V2HfMoO8 in Cmm2 | LDA | magnetic moment per atom 0.18 μB/atom
AlCrMnTi (110) surface in F-43m, #216, 4.2-Å-thick slab | optB86b-vdW+SOC (remark: doubtful) | magnetic moment per atom 1.22 μB/atom
Al2FeRh (110) surface in P4/mmm, #123, 8.2-Å-thick slab | PBEsol | magnetic moment per atom 0.37 μB/atom
CdCu2Nd2 in Cmmm, #65 | PBEsol+U | magnetic moment per atom 1.37 μB/atom
EuHg in Pm-3m, (110) surface, 13.4 Å film | PBEsol | magnetic moment per atom 3.52 μB/atom
MnAu2Sn6 in Immm | HSE06 | magnetic moment per atom 0.39 μB/atom
SrCrMn2F8 in Cmmm, (010) surface, 11.1 Å film | PBEsol (remark: not the ground state) | magnetic moment per atom 1.17 μB/atom
Fe2Pt2Ni5 in C2/m, (100) surface, 12.0 Å film | PBEsol | magnetic moment per atom 1.09 μB/atom
Br6CdV2 in C2/m, #12, sheet, thickness 1 layer | r2SCAN+D3(BJ) (remark: not the ground state) | magnetic moment per atom 0.67 μB/atom
CoFe6 (001) surface in I4/mmm, #139, 9.8-Å-thick slab | PBEsol | magnetic moment per atom 2.51 μB/atom
orthorhombic calcium ferrate(IV), (100) face, 10.5-Å-thick slab | HSE06 | magnetic moment per atom 0.80 μB/atom
Co2Pt, (110) film, about 7 Å thick ({100} on the underlying cubic axes), with Rh for the outermost Co | PBEsol | magnetic moment per atom 0.86 μB/atom
FeNi6 in Immm, #71 | PBEsol | magnetic moment per atom 0.88 μB/atom
NpS2 (001) surface in P4/nmm, #129, 7.5-Å-thick slab | PBEsol+SOC | magnetic moment per atom 1.05 μB/atom
NiPt2Ru3 (11-20) surface in P3m1, #156, 4.1-Å-thick slab | PBEsol | magnetic moment per atom 0.15 μB/atom
FrCrSe2, (11-20) film, about 8 Å thick (on the ordered crystal's own axes), with Na for the outermost Fr | PBEsol | magnetic moment per atom 0.75 μB/atom
Ti2CrCN2 in Immm, (001) surface, 13.3 Å film | optB88-vdW | magnetic moment per atom 0.37 μB/atom
HfRhSi, (100) film, t ≈ 13 Å, outermost Hf atoms replaced with Nb | r2SCAN | magnetic moment per atom 0.08 μB/atom
Co3CuPt4 (110) surface in P4/mmm, #123, 9.5-Å-thick slab | r2SCAN+rVV10 | magnetic moment per atom 0.96 μB/atom
Au2InTm2 in P4/mbm, #127 | HSE06 | magnetic moment per atom 0.85 μB/atom
CGa2Mn2Sc2 (100) surface in C2/m, #12, 13.0-Å-thick slab | GAM | magnetic moment per atom 0.92 μB/atom
MnSbO4 in P2/c | HISS | magnetic moment per atom 0.67 μB/atom
SrCo2Ga2, (100) film, about 10 Å thick | BEEF-vdW | magnetic moment per atom 0.12 μB/atom
BaF6V2 in P-31m, #162 | PBEsol (remark: not the ground state) | magnetic moment per atom 0.67 μB/atom
AlFe2Mo (110) surface in Fm-3m, #225, 8.2-Å-thick slab | PBEsol (remark: not the ground state) | magnetic moment per atom 0.17 μB/atom
Fe2RhZr3, (110) film, slab thickness ca. 9 Å, Miller indices {110} referred to the underlying cubic lattice | r2SCAN | magnetic moment per atom 0.30 μB/atom
Ag2AlMn2S6, (010) film, thickness ≈ 10 Å, indices referred to the ordered cell, Te substituted for the outermost S | PBEsol | magnetic moment per atom 0.39 μB/atom
Pd5V (010) surface in Cmmm, #65, 5.7-Å-thick slab | HSE06 | magnetic moment per atom 0.18 μB/atom
Fe4Ge2Y (100) surface in P42/mnm, #136, 10.7-Å-thick slab | r2SCAN | magnetic moment per atom 1.18 μB/atom
Ag2FeO8Ru in I-4, #82 | HSE06 | magnetic moment per atom 0.17 μB/atom
AlCoIrPt (110) surface in P4mm, #99, 3.9-Å-thick slab | r2SCAN | magnetic moment per atom 0.73 μB/atom
S8Ti3V in Immm, #71 | LDA | magnetic moment per atom 0.04 μB/atom